DFT-r2SCAN predicts that La2FeAlO6 (space group C2/m) has a cell volume per atom of 11.5 A^3/atom.
DFT-r2SCAN predicts that ordered Ga₀.₅Al₀.₅As (space group P3m1) has a cell volume per atom of 22.8 A^3/atom.
DFT-r2SCAN predicts that As2SeO6 (space group Ccce) (remark: doubtful: it relaxed to a cell whose proportions differ from the given one's by over 8%) has a cell volume per atom of 12.5 A^3/atom.
DFT-PBEsol predicts that Ta₂Zn₃Al₃ (space group Pmmm) has a cell volume per atom of 15.0 A^3/atom.